Within r2SCAN+rVV10, the etch step (*Si)3SiH + Br(g) → (*Si)3Si• + HBr(g) (Br• taking H) on hydrogen-terminated silicon (111) with one Si-H bond per top-layer atom (1.15 nm² supercell) (remark: without the halogen atom's spin-orbit coupling) is found to have a zero-point correction to the reaction energy (from the separated reactants to the separated products) of -0.05 eV.